| formula | case | theory | remark | result |
|---|---|---|---|---|
| α-cristobalite SiO2(101) slab terminated by 4.9 single Si–OH groups per nm² of surface | etch step (*O)SnF3 + HF(g) → *OH + SnF4(g) (HF breaking the last Sn-O back bond; once the site has reacted with 2 HF; Sn in place of the reacting Si atom; the site also has a dative bond to *OH), 1.63 nm² cell | r²SCAN+rVV10 | - | E_HOMO − E_vac of the slab before reaction -8.69 eV; lowest unoccupied orbital energy of the initial slab on the absolute vacuum scale -3.07 eV; E_HOMO − E_vac of the slab (after the step, any gaseous product desorbed) -7.98 eV; lowest unoccupied energy level of the slab relative to vacuum after the reaction step and removal of any gaseous product -1.48 eV |
| Si0.5Ge0.5(100), with OH on each dimer's Si and H on its Ge, on alternate sides of the row | etch step (*Ge)2(*GeH)Si(OH) + HBr(g) → (*Ge)(*GeH)SiBr(OH) + *GeH (HBr breaking the Si-Ge back bond), at the Si that starts bonded to O at 1.66, Ge at 2.39, Ge at 2.39 and Ge at 2.46 Å, whose 2.39 Å bond breaks, 1.22 nm² cell | r²SCAN+rVV10 | its k-points omit Γ, so the gap may be too wide; one random arrangement of the alloy | E_HOMO − E_vac of the slab before reaction -4.73 eV; lowest unoccupied orbital energy of the initial slab on the absolute vacuum scale -3.24 eV |
| β-Si3N4(0001) with 6.0 NH2 and 6.0 NH per nm² | reaction N-SiH2(NHtBu)* + H → N-SiH(NHtBu)* + H2 (hydrogen abstraction by a radical; following N-H* + SiH2(NHtBu)2 → N-SiH2(NHtBu)* + tBuNH2; the grafted Si is bonded to one NH of the surface), 1.50 nm² cell | r²SCAN+rVV10 | - | E_HOMO − E_vac of the slab before the reaction step -4.35 eV; position of the initial slab's lowest empty electronic state relative to E_vac -0.59 eV; μz(TS) − μz(initial surface) per cell with z pointing out of the surface -0.01 e Å |
| dimerized silicon (100)-(2×1) with one Si–H bond per dimer atom | reaction Si-H* + Ta(NtBu)(NEt2)3 → Si-Ta(NtBu)(NEt2)2* + HNEt2 (ligand exchange on a hydrogen-ended surface), 1.18 nm² cell | r²SCAN+rVV10 | its k-points omit Γ, so the gap may be too wide | E_HOMO − E_vac of the slab before the reaction step -5.25 eV; position of the initial slab's lowest empty electronic state relative to E_vac -3.56 eV; energy of the slab's highest occupied state with respect to vacuum after reaction and desorption of any gaseous byproduct -4.40 eV; slab LUMO energy relative to vacuum after the reaction step (any gaseous product removed) -2.72 eV |